Simulation summary

a learned potential, Reuss's bound at 300 K, on a structure that the potential relaxed and DFT didn't gives tetragonal NaYCu2O4 in P4/mmm, no. 123 a Reuss-averaged bulk modulus BR at 300 K (ML potential) of 85 GPa.
PET-OMAD, Reuss's bound at 300 K, on a structure that the potential relaxed and DFT didn't predicts that antiperovskite Sr3SnO has a Reuss-averaged bulk modulus BR at 300 K (ML potential) of 42.6 GPa.
a learned potential, Reuss's bound at 300 K, on a structure that the potential relaxed and DFT didn't gives monoclinic Sc2W3Si4 in P21/c, no. 14 a Reuss-averaged bulk modulus BR at 300 K (ML potential) of 185.7 GPa.
a learned potential, Reuss's bound at 300 K, on a structure that the potential relaxed and DFT didn't gives hexagonal Zr5BP3 in P63/mcm, no. 193 a Reuss-averaged bulk modulus BR at 300 K (ML potential) of 161.9 GPa.